{"formula": "Ir contact to AlGaAs₂(110)", "xc": "r²SCAN with HSE06 band edges", "remark": "this method failed a lab check: a barrier's change between two contacts on one III–V crystal; this method failed a lab check: a barrier's change between two nitrides or other such compounds on Si or Ge", "electron barrier [eV]": 0.746, "hole barrier [eV]": 0.993}
{"formula": "WSi₂(101)/rhombohedral MoS₂(0001)", "xc": "r²SCAN+rVV10", "remark": "this method failed a lab check: work of separation", "work of separation [J/m²]": 0.387}